[GGA-PBEsol] ThSb, (001) film, about 13 Å thick, with Bi for the outermost Sb: mean distance to the nearest neighbour = 3.137 Å, height between the outermost atoms = 10.28 Å, distance from a replaced site to the nearest atom of the rest of the film = 3.223 Å
[PBE+D3(BJ)] Bi3SbTe6 in Pm, sheet, 1 layer: mean distance to the nearest neighbour = 3.055 Å, height between the outermost atoms = 7.556 Å, lattice constant a = 4.319 Å, lattice constant b = 7.494 Å